Zr2TaWN2 in P4mm
functional: revPBE
average volume per atom: 15 Å^3/atom